Computed values

RPBE gives the (001) surface plane of Sc10Zr5Ru10Ag9Si (I4) (remark: on the Ag4Si side of (001), next to Ag, Sc and Si) a RPBE dissociative adsorption energy of H2 (adjacent fragments) of 0.08 eV. RPBE predicts that the (010) surface of KSrRh3PtBi4 (P-1) (remark: on (010), next to Rh) has a RPBE dissociative adsorption energy of H2 (adjacent fragments) of 0.08 eV. RPBE gives the (100) surface plane of LaNiGe3 (lanthanum nickel germanide) (I4mm) (remark: on (100), next to La and Ni) a RPBE dissociative adsorption energy of H2 (adjacent fragments) of 0.42 eV. RPBE gives the (001) surface plane of IrSiTe (Pbca) (remark: on (001), next to Ir) a RPBE dissociative adsorption energy of H2 (adjacent fragments) of -0.21 eV.